Ti₃In (Pm3̄m, No. 221), (111) face, 11.9 Å slab / r2SCAN+SOC / vacuum work function 4.34 eV
Mg₃Zr₄ (P6₃/m, No. 176), (0001) face, 5.0 Å slab / mBEEF / vacuum work function 3.78 eV
Ba₂LaAg₆, (101̄0)-oriented film, approximately 7 Å in thickness, {11-20}-oriented with respect to the parent hexagonal axes / HSE / vacuum work function 2.77 eV
Sc₂NO (C2/c, No. 15), (001) face, 11.1 Å slab / r2SCAN+rVV10 / vacuum work function 2.03 eV
CaNi₂In₂ (C2/m, No. 12), (010) face, 6.0 Å slab / r2SCAN+rVV10 / vacuum work function 3.80 eV
Co₅CuGa₄ (P4/mmm, No. 123), (101) face, 11.1 Å slab / GGA-PBEsol / vacuum work function 4.15 eV
Ti₂MoPd (Fm3̄m, No. 225), (110) face, 11.0 Å slab / HSE / vacuum work function 4.45 eV
Bi4Sb2SeTe8, neutral Bi vacancy (next to 2 Se and 4 Te) in a sheet, 30-atom cell / GGA-PBEsol (remark: doubtful: the cell, or its vacuum, may be too small for this result) / vacuum work function 5.23 eV
Ag₃Al₄ (R3̄m, No. 166), (112̄0) face, 5.9 Å slab / TASK (remark: doubtful: the cells may differ in a second way, such as a distortion that only some of them made, so their differences needn't come from the stated change) / vacuum work function 4.10 eV
BaSn₂Ge₂ (I4/mmm, No. 139), (100) face, 4.9 Å slab / HSEsol / vacuum work function 3.60 eV
Au₂SnSb (R3̄m, No. 166), (112̄0) face, 14.2 Å slab / r2SCAN+SOC / vacuum work function 4.64 eV
ScZr₃Ru₄ (R3̄m, No. 166), (101̄0) face, 3.9 Å slab / vdW-DF-C09 / vacuum work function 3.15 eV
Y₂Zr₂N₃ (C2/m, No. 12), (001) face, 16.6 Å slab / GGA-PBEsol / vacuum work function 3.55 eV
WSi₃C₄ (Cm, No. 8), (010) face, 7.7 Å slab / HSE (remark: doubtful: this k-mesh is coarse for a metal) / vacuum work function 4.65 eV
CoPTe (P2₁/c, No. 14), (110) face, 12.2 Å slab / GGA-PBEsol / vacuum work function 4.57 eV
HfZn8 (I4/mmm), (110) surface, 11.7 Å film / GGA-PBEsol / vacuum work function 4.36 eV